clean Mo(110), surface Mo atom (bonded to 10 Mo, and to C of the adsorbate; level with the adsorbate-free surface's top heavy atom) beside intact adsorbed CF3COOH, coverage 0.89 per nm²; r2SCAN on r2SCAN+rVV10 geometries; Bader charge of Mo (ground state) 0.19 e; Bader charge of Mo (with the core hole, counting its charge) -0.27 e
Co in P63/mmc, cleavage through a sheet of Mo on Co sites in the (0001) plane, 4.78 Mo per nm² or 1 per 4 primitive cells of the plane, neutral cell, cut between atomic planes 1.98 Å apart, with Mo in the crystal before cleaving; PBEsol; Bader charge of Mo 0.60 e; shortest Mo-Co distance 2.457 Å; magnetic moment of Mo 0.35 μB; expansion normal to the sheet 0.07 Å
TiN(111) covered by 2/3 ML O + 1/3 ML OH, both on the N sites that continue the bulk lattice, Mo atom (in C8H27MoN4; bonded to 4 N, and to O of the surface) of reacted Mo(NMe2)4 (turned into C8H27MoN4 (with H3 from the slab, on O)), coverage 1.08 per nm²; r2SCAN on r2SCAN+rVV10 geometries (remark: an idealized termination; other products may be lower); Bader charge of Mo (ground state) 1.63 e; Bader charge of Mo (with the core hole, counting its charge) 1.30 e; adsorbate's gain of Bader electrons with the core hole (which overstates the charge transfer) 1.09
excess Mo atom in non-crystalline Ti42C17N41, relaxed from the largest voids, mean over sites; r2SCAN (remark: a learned potential made the glass); Bader charge of Mo (at rest) 1.02 e; Bader volume of Mo (at rest) 15.1 Å³; magnetic moment of Mo (at rest) 0.1 μB; distance from Mo to its nearest atom (at rest) 2.10 Å
single Mo atom on free-standing graphene with an N-doped divacancy (4 rim C atoms replaced by N), where it lands; r2SCAN+rVV10; Bader charge of Mo 1.43 e; Hirshfeld moment of Mo 3.06 μB; net spin moment 3.93 μB; shortest Mo-N distance 2.04 Å
one Mo atom on free-standing monolayer 1H-MoS2 with O in place of one S of the upper face, where it lands from below; r2SCAN+rVV10; Bader charge of Mo 0.92 e; Hirshfeld moment of Mo 2.89 μB; net spin moment 4 μB; shortest Mo-S distance 2.27 Å; shortest Mo-Mo distance 2.82 Å
Ru(0001), with a quarter layer of O in hcp hollows (2×2), Mo atom (bonded to 2 O and 2 Cl, and to O of the surface) of intact adsorbed MoO2Cl2, coverage 0.99 per nm²; r2SCAN on r2SCAN+rVV10 geometries (remark: at best metastable, as a reacted form is lower); Bader charge of Mo (ground state) 2.26 e; Bader charge of Mo (with the core hole, counting its charge) 1.86 e; local spin moment of Mo (ground state) 0.72 μB; local spin moment of Mo (with the core hole) 0.00 μB; adsorbate's gain of Bader electrons with the core hole (which overstates the charge transfer) 1.11
monoclinic HfO2(010) between Mo(110) electrodes, Mo atom (bonded to 9 Mo at 2.57 to 3.19 Å and 1 Hf at 3.32 Å; in the electrode's outer plane) in a stack; r2SCAN (remark: one small model of the interface); Bader charge of Mo (ground state) 0.02 e